First-principles data

1. Li3Sn (space group P63/mmc): PBE theoretical density 2.84 g/cc, E_compound − E_competing phases 93 meV/atom, atomisation energy per atom 2.30 eV atom⁻¹, electronic density of states at the Fermi level N(E_F) 0.49 per eV per atom